## Cu5Al [P-62m], (10-10) surface, 7.6 Å film
r²SCAN results
density of states within about 0.2 eV of the Fermi level: 0.320 states/eV per atom

## Mg2ScSbO6 [R3, rhombohedral], neutral Sc_i, 40-atom host supercell, chemical potentials taken from the elemental phases
r²SCAN results
formation energy: 1.05 eV

## V3Al2C [P4132, cubic], Pb_Al, substituted fraction x = 1/8
MS-PBEl results
substitution energy: 2.26 eV

## trirutile MgBi2O6, (001)-oriented surface, slab thickness = 9.8 Å
HSE results
calculated band gap: 1.93 eV
experiment: bulk MgBi2O6 (trirutile, P42/mnm): band gap 1.61 eV

## wolframite InTaO4 [P2/c, monoclinic], Re_Ta, substituted fraction x = 1/4
HSE results
calculated widest gap near the Fermi level: 1.909 eV
calculated gap between filled and empty levels: 1.875 eV
net spin moment of the cell: 2 μB
largest spin moment on one atom: 1.664 μB

## BaRhSbO6 [P312]
SevenNet-l3i5 (machine-learned potential) results
shear modulus (Hill average): 33.30 GPa
Young's modulus (Hill average): 87.71 GPa
elastic constant C11: 153.9 GPa
elastic constant C12: 82.39 GPa
elastic constant C13: 47.09 GPa
elastic constant C33: 95.32 GPa

## Ca3SiO [Imma, orthorhombic], C_O, substituted fraction x = 1/6
r²SCAN results
substitution energy: 8.28 eV

## FeOs2RuAl8 [Pm]
r²SCAN results
density of states within about 0.4 eV of the Fermi level: 0.284 states/eV per atom
spin polarisation near the Fermi level: 15.86 %
largest spin moment on one atom: 1.663 μB
energy of mixing from OsRuAl4 and FeOsAl4 in the Pmc21 structure: -8.037 meV/atom

## Sr2AgGa [P21/m], Na substituting for Sr (next to 4 Ag and 3 Ga), 1 in 16
HSE results
density of states within about 0.4 eV of the Fermi level: 0.550 states/eV per atom

## MgHgS2 [Cm], (010) surface, 9.4 Å film
HISS results
remark: doubtful: the cell's symmetry or starting geometry may have kept it from a lower structure
calculated band gap: 2.76 eV

## V3CrPt12 [Im-3m, cubic]
DFT-LDA results
bulk modulus: 292 GPa

## SrLaTeSe [R3m, rhombohedral], (11-20)-oriented surface, slab thickness = 11.0 Å
HSE results
calculated band gap: 0.00 eV

## Sc5SbBi4 [Immm], neutral Cu interstitial, 30-atom cell, from the pure elements
MACE-MPA-0 (machine-learned potential) results
formation energy: 0.30 eV

## Cu2HgI4 [P-42m, tetragonal], neutral H_i, 28-atom supercell
GGA-PBEsol results
calculated gap between filled and empty levels: 0.062 eV

## TaPt [P4/nmm], (110) surface, 9.4 Å film
SCAN+rVV10 results
density of states within about 0.2 eV of the Fermi level: 0.729 states/eV per atom

## MnGaGe [I4/mmm, tetragonal], (001)-oriented surface, slab thickness = 11.5 Å
HSE results
density of states within about 0.2 eV of the Fermi level: 0.316 states/eV per atom
largest spin moment on one atom: 3.917 μB

## CaVB4 [P6/mmm], (11-20) surface, 4.5 Å film
GGA-PBEsol results
work function: 3.70 eV

## MnAlB [C2/m], (010) surface, 4.4 Å film
r²SCAN results
work function: 4.57 eV

## Cr23C6 [Fm-3m, cubic]
DFT-LDA results
density of states within about 0.4 eV of the Fermi level: 0.871 states/eV per atom

## Sn6Ge7Si3 [Pm, monoclinic], neutral Ge_Sn (site 3 of 6), 32-atom supercell
HSE12 results
calculated gap between filled and empty levels: 0.068 eV

## MgZn5S4Se2 [Cm, monoclinic], neutral Cu_i, 24-atom host supercell, chemical potentials taken from the elemental phases
GGA-PBEsol results
formation energy: 2.63 eV

## In3Te4 [R-3m, rhombohedral], Ti_In (site 2 of 2), substituted fraction x = 1/12
GAM results
remark: doubtful: it includes the strain energy of another functional's geometry
substitution energy: 0.05 eV

## Ta2AuAl [P4/mmm]
MACE-MPA-0 (machine-learned potential) results
formation energy: -0.16 eV/atom

## Pt2Cu5 [C2/c], (001) surface, 17.0 Å film
HSE results
density of states within about 0.2 eV of the Fermi level: 0.255 states/eV per atom

## Ca2W2N5 [C2/m, monoclinic], (001)-oriented surface, slab thickness = 17.1 Å
HSE results
remark: doubtful: it includes the strain energy of another functional's geometry
surface energy: 0.75 J/m2

## ScPoBr [Pmmn, orthorhombic], freestanding sheet, 1-layer
rVV10 results
cleavage energy: 0.28 J/m2

## Ti2NbPd9 [P4/mmm, tetragonal], neutral V_Pd (site 4 of 4), 48-atom host supercell, chemical potentials taken from the elemental phases
SevenNet-0 (machine-learned potential) results
formation energy: 1.60 eV

## HfNi4Al3 [R-3m, rhombohedral], Si_Al (8-fold site), substituted fraction x = 1/12
r2SCAN+SOC results
density of states within about 0.4 eV of the Fermi level: 0.521 states/eV per atom

## TiNi3Al4 [I4/mmm, tetragonal]
r²SCAN results
formation energy: -0.54 eV/atom

## NbMo3S6Se2 [Pm]
rVV10 results
density of states within about 0.4 eV of the Fermi level: 0.346 states/eV per atom

## Ga7P4Sb3 [Cm, monoclinic], As_Sb (site 1 of 3), substituted fraction x = 1/9
r²SCAN results
calculated gap between filled and empty levels: 0.000 eV

## Co3Zn [R-3m, rhombohedral]
GGA-PBEsol results
volume: 11.0 Å³/atom